Q: What does DFT-r2SCAN give for stannite Cu<sub>2</sub>HgSnSe<sub>4</sub>?
A: The E<sub>f</sub> is -0.33 eV per atom.

Task: estimate the DFT-PBEsol result for Mn<sub>6</sub>Al<sub>2</sub>GaB<sub>6</sub> [C2/m].
Answer: E<sub>f</sub> -0.46 eV per atom